Simulation summary

Compound  Symmetry  Functional  Result
CuIrSiS4  Imma  r²SCAN  mean Bader charge (Cu) 0.56 e; mean Bader charge (Ir) 0.62 e; mean Bader charge (Si) 2.35 e; mean Bader charge (S) -0.88 e
K2LaNb6Cl18  R-3  r²SCAN  mean Bader charge (K) 0.91 e; mean Bader charge (La) 2.15 e; mean Bader charge (Nb) 1.33 e; mean Bader charge (Cl) -0.66 e
YPd2Au8  C2/m  r²SCAN  mean Bader charge (Y) 1.86 e; mean Bader charge (Pd) 0.06 e; mean Bader charge (Au) -0.25 e
Mo3Fe3C  Fd-3m  r²SCAN  mean Bader charge (Mo) 0.65 e; mean Bader charge (Fe) -0.12 e; mean Bader charge (C) -1.60 e
Ag3(AsO4)2  P-1  r²SCAN  mean Bader charge (Ag) 1.08 e; mean Bader charge (As) 2.77 e; mean Bader charge (O) -1.10 e
Fe3Am(BO3)4  C2  r²SCAN+U  mean Bader charge (Fe) 2.02 e; mean Bader charge (Am) 2.20 e; mean Bader charge (B) 2.42 e; mean Bader charge (O) -1.49 e
Ag2CuCoO4  P2/m  r²SCAN+U  mean Bader charge (Ag) 0.54 e; mean Bader charge (Cu) 1.40 e; mean Bader charge (Co) 1.52 e; mean Bader charge (O) -1.00 e
NaLuO2  R-3m  r²SCAN  mean Bader charge (Na) 0.86 e; mean Bader charge (Lu) 2.12 e; mean Bader charge (O) -1.49 e
BaYPdS3  Cmcm  r²SCAN  mean Bader charge (Ba) 1.48 e; mean Bader charge (Y) 1.99 e; mean Bader charge (Pd) 0.03 e; mean Bader charge (S) -1.16 e
C22H34MnN6O12  P-1  r²SCAN+rVV10  mean Bader charge (N) -1.33 e; mean Bader charge (H) 0.29 e; mean Bader charge (Mn) 1.57 e; mean Bader charge (C) 0.53 e; mean Bader charge (O) -1.26 e
BaLaRu2Ge2  P4mm  r²SCAN  mean Bader charge (Ba) 1.11 e; mean Bader charge (La) 1.25 e; mean Bader charge (Ru) -0.61 e; mean Bader charge (Ge) -0.57 e
BaCuCr2O8  P-1  r²SCAN+U  mean Bader charge (Ba) 1.69 e; mean Bader charge (Cu) 1.37 e; mean Bader charge (Cr) 2.17 e; mean Bader charge (O) -0.92 e